First-principles data

CuF₂₀In₄Sb (P-1) by HSE06+D3 -> E_form -2.36 eV atom⁻¹